TASK gives N on O's site with added H near the interface of amorphous HfO2 on amorphous In3GaZn2O8 (0.5 Å into the amorphous In3GaZn2O8 from interface 1) (remark: one site in one model; a metastable level in HSE06; the glass itself may hold the carrier; the passivant doesn't stay bonded at the defect; a nearby site is lower; a lower state of another sort isn't counted; includes a wider rearrangement of the stack; the same calculation in HSE06 missed its lab check) a +5/+4 trap level above the valence band edge of amorphous In₃GaZn₂O₈ of 0.06 eV and a +4/+3 trap level above the valence band edge of amorphous In₃GaZn₂O₈ of 1.53 eV. r2SCAN gives N_O defect near the interface between amorphous Al₂O₃ and the amorphous In₃GaZn₂O₈ beneath it (2.4 Å into the amorphous In3GaZn2O8 from interface 1) (remark: one site in one model; one charge is only metastable; the glass itself may hold the carrier; the same calculation in HSE06 missed its lab check) a 0/-1 trap level above the valence band edge of amorphous In₃GaZn₂O₈ of 1.22 eV.